r2SCAN+rVV10 gives bis(cyclopentadienyl)dihydridomolybdenum adsorbed on a full inhibitor layer of aniline (bound by aniline → C6H6N* + ½ H2; 2.7 per nm²) on W (110), bare (supercell area of 1.48 nm²) a minimum distance between hydrogen atoms of the molecule and hydrogen atoms of the inhibitors of 1.94 angstrom and a net Bader charge of the adsorbed molecule of 0.02 e.